Computed values

HSE06 gives a neutral V_Co center in TaIrCo₄ (space group F4̄3m, No. 216) (vs. pure elements, 24 atoms/cell) (remark: doubtful: it includes the strain energy of another functional's geometry) a ΔEf of 0.18 eV.

PET-OMat-S (machine-learned potential) predicts that a neutral V_Pd center in BaSrPd₂Zn₂ (space group P3̄m1, No. 164) (vs. pure elements, 24 atoms/cell) has a ΔEf of 1.30 eV.

HSE06 predicts that a neutral Y-on-Ga antisite in MgY2Ga2 (space group P4/mbm) (30-atom cell, from the pure elements) (remark: doubtful: it includes the strain energy of another functional's geometry) has a ΔEf of 2.50 eV.

PBEsol predicts that a neutral As-on-Cu antisite (4-fold site) in La2Cu3AuAs4 (space group P-4m2) (40-atom cell, from the pure elements) has a ΔEf of 1.52 eV.

PBEsol gives a neutral Siᵢ center in BaUSi₂O₈ (space group Cmcm, No. 63) (vs. pure elements, 24 atoms/cell) a ΔEf of 3.86 eV.

r²SCAN predicts that a neutral V_Zr center (8-fold site) in ZrNiAuAl (space group P6̄m2, No. 187) (vs. pure elements, 32 atoms/cell) has a ΔEf of 3.32 eV.

AM05 predicts that a neutral Fᵢ center in SnSi₁₁ (space group C222, No. 21) (24-atom simulation cell, Sn-rich chemical potentials) has a ΔEf of -1.84 eV.

PBEsol predicts that a neutral V_B center in SrRh₂B₂N (space group I4/mmm, No. 139) (vs. pure elements, 30 atoms/cell) has a ΔEf of 4.29 eV.